Cs adatom on suspended graphene containing a divacancy (DV) | RPBE on r²SCAN+rVV10 geometries (remark: not checked against measurements) | barrier to pass through the sheet from where it lands: 8.33 eV